With EV93, we obtain for Sr4S3Se (Pm-3m) a directionally averaged hole effective mass (harmonic mean) of 0.587 m_e.

With r²SCAN, we obtain for MgScB<sub>4</sub> (Pmmm) (1 + 1 superlattice) a ρ of 3.183 g/cm3, a nearest-neighbor distance averaged over all atoms of 2.018 Å, a cell length a of 3.117 Å, a unit-cell parameter b of 3.523 Å, a c-axis lattice parameter of 5.345 Å and a Mg–neighbour distance averaged over the 12 closest atoms of 2.505 Å.